DFT results

Compound; Space group; Theory; Remark; Energy relative to the composition-weighted average of Y4Ni4Ga and Y4Ru4Ga in their C2/m forms [meV per atom]
GaRu2Ni2Y4; Cm, no. 8; HSEsol; doubtful: it includes the strain energy of another functional's geometry; -24.79